{"compound": "tetragonal perovskite barium titanate", "method": "HSE", "calculated E_g^dir [eV]": 3.743, "observed": "smallest direct gap 3.05 eV (298 K, optical absorption)"}